{"compound": "Sr6S5Se", "space_group": "C2/m, No. 12", "method": "GGA-PBEsol", "hole conductivity effective mass (directional harmonic mean) [m₀]": 0.486, "arithmetic mean of the Voigt and Reuss shear moduli [GPa]": 33.56, "Hill Young's modulus EH [GPa]": 82.76, "VRH Poisson's ratio": 0.233, "polycrystalline longitudinal elastic wave velocity vl [km/s]": 4.970}
{"compound": "SrLiN", "space_group": "I4mm, No. 107", "method": "WC", "hole conductivity effective mass (directional harmonic mean) [m₀]": 0.723}
{"compound": "Be2Si2P3Sb", "space_group": "C2", "method": "GGA-PBEsol", "hole conductivity effective mass (directional harmonic mean) [m₀]": 0.291, "arithmetic mean of the Voigt and Reuss shear moduli [GPa]": 61.22, "Hill Young's modulus EH [GPa]": 148.7, "VRH Poisson's ratio": 0.214, "polycrystalline longitudinal elastic wave velocity vl [km/s]": 7.134}
{"compound": "Sn2F3Br", "space_group": "Cmcm, No. 63", "method": "r²SCAN", "hole conductivity effective mass (directional harmonic mean) [m₀]": 0.797}
{"compound": "KMg4Sb3", "space_group": "R-3m", "method": "WC", "hole conductivity effective mass (directional harmonic mean) [m₀]": 0.247, "arithmetic mean of the Voigt and Reuss shear moduli [GPa]": 19.17, "Hill Young's modulus EH [GPa]": 47.28, "elastic constant C11 [GPa]": 65.80, "elastic constant C12 [GPa]": 25.83}
{"compound": "Sc3BiSe4Te2", "space_group": "Cm", "method": "r²SCAN+rVV10", "remark": "doubtful", "hole conductivity effective mass (directional harmonic mean) [m₀]": 0.611}
{"compound": "Ba4AsSbBr2", "space_group": "P2/m, No. 10", "method": "HSE", "remark": "doubtful", "hole conductivity effective mass (directional harmonic mean) [m₀]": 0.785}
{"compound": "LiMn2GaO4", "space_group": "I-42m, No. 121", "method": "TASK", "remark": "not the ground state", "hole conductivity effective mass (directional harmonic mean) [m₀]": 1.302, "maximum spin magnetic moment on a single atom [μB]": 4.547}